According to LAK on r2SCAN geometries, an O atom (bonded to 2 In and 1 Ga; 3.27 Å from the defect) at an O vacancy (charge 0; the missing O was bonded to 1 In, 1 Ga and 2 Zn; nearest metals Ga at 1.5 Å, Zn at 1.7 Å, In at 2.3 Å, Zn at 2.6 Å and Zn at 3.3 Å) in amorphous InGaZnO4 (remark: such values missed their lab check; a learned potential made the glass) has a ¹⁷O QCC (C_Q) of 4.35 MHz.